DFT results

Q: What does ωB97M-V/SMD//B3LYP-D4 give for the intermediate in the aqueous cleavage of the Hf-N bond of HfF₃-NH₂ (a cluster model of the oxidised surface of a nitride of Hf) by HF (3 further explicit waters, etchant at 1 mol/L, a path on which the metal first binds the new group; at this point: with the bond whole and a new group other than water on the metal)?
A: The Hf–N(leaving group) Wiberg bond index is 0.35, the IAO-derived charge of the hafnium center is 1.90 e, the charge of the departing N atom in the intrinsic atomic orbital basis is -0.81 e and the Hf-O Wiberg bond order (new bond) is 0.40.